Q: What does LDA give for CrPCl (P-6m2, no. 187) (at 2 GPa)?
A: The net magnetic moment is 0.73 μB/atom.

Q: What does PBE give for CrMnPAs (P3m1, no. 156)?
A: The net magnetic moment is 0.95 μB/atom.

Q: What does r²SCAN give for TiZr2Ge (R-3m, no. 166) (remark: not the ground state)?
A: The net magnetic moment is 0.00 μB/atom.

Task: estimate the PBEsol result for half-Heusler ErNiSb.
Answer: net magnetic moment 0.95 μB/atom

Q: What does PBEsol give for Na2Ti2Sb2O (I4/mmm, no. 139) (biaxially strained by -2.4% in the (001) plane)?
A: The net magnetic moment is 0.00 μB/atom.

Q: What does LDA give for NaVS2 (P-3m1, no. 164)?
A: The net magnetic moment is 0.50 μB/atom.

Q: What does r²SCAN give for LuMo2FeO8 (P1)?
A: The net magnetic moment is 0.37 μB/atom.

Q: What does HSEsol give for Li2CoSnS4 (Fmm2, no. 42)?
A: The net magnetic moment is 0.00 μB/atom.